Computed values

clean RuAl(110) surface, F atom (bonded to Mo, and to Al of the surface; F-Mo 2.26 Å, F-surface Al 1.81 Å; one of 2 alike) of intact adsorbed MoF6, at a coverage of 1.00/nm² / r2SCAN+rVV10 (remark: partly dissociated, with a bond stretched by over 18%; at best metastable, as a reacted form is lower) / height above the adsorbate-free surface's top heavy atom 1.8 Å
p(2×1)-O/Mo(110) (0.5 ML, threefold hollow), F atom (in F3S; bonded to S; F-S 1.63 Å) of reacted SF6 (split into F3S (on O) and 3 × F (on Mo)), at a coverage of 0.89/nm² / r2SCAN+rVV10 (remark: other products may be lower) / height above the adsorbate-free surface's top heavy atom 3.6 Å
OH-terminated α-quartz SiO2(0001) with 9.7 OH nm⁻² as geminal silanols, Cl atom (bonded to Ta; Cl-Ta 2.26 Å) of intact adsorbed TaCl5, at a coverage of 0.70/nm² / r2SCAN+rVV10 / height above the adsorbate-free surface's top heavy atom 4.7 Å
Cl-terminated Si(100)-(2×1) (one Cl per dimer atom), N atom (in C4H12N2Sn; bonded to 2 C and Sn; N-C 1.44 to 1.45 Å, N-Sn 2.02 Å) of reacted Sn(NMe2)4 (split into C4H12Cl2N2Sn (with Cl2 from the slab, with no bond to the surface) and 2 × C2H6N (on Si)), at a coverage of 0.85/nm² / r2SCAN+rVV10 (remark: other products may be lower) / height above the adsorbate-free surface's top heavy atom 2.5 Å
hydroxyl-covered monoclinic HfO2(-111) with OH densities of 2.3 nm⁻² (terminal) and 2.3 nm⁻² (bridging), Cl atom (bonded to Ta; Cl-Ta 2.33 Å) of intact adsorbed TaCl5, at a coverage of 0.76/nm² / r2SCAN+rVV10 (remark: a bond of the surface opens) / height above the adsorbate-free surface's top heavy atom 3.4 Å
clean Ru(0001) surface, F atom (bonded to Ta; F-Ta 1.87 Å) of intact adsorbed TaF5, at a coverage of 0.99/nm² / r2SCAN+rVV10 / height above the adsorbate-free surface's top heavy atom 3.1 Å
clean Ir(111) surface, O atom (in C4CrO4; bonded to C; O-C 1.17 Å) of reacted Cr(CO)6 (split into C4CrO4 (on Ir) and 2 × CO (on Ir)), at a coverage of 0.98/nm² / r2SCAN+rVV10 (remark: other products may be lower) / height above the adsorbate-free surface's top heavy atom 2.8 Å
clean α-Al2O3(0001) surface, Cl atom (bonded to Ti, and to Al of the surface; Cl-Ti 2.66 Å, Cl-surface Al 2.21 Å; one of 2 alike) of intact adsorbed TiCl4, at a coverage of 0.73/nm² / r2SCAN+rVV10 (remark: partly dissociated, with a bond stretched by over 18%) / height above the adsorbate-free surface's top heavy atom 2.4 Å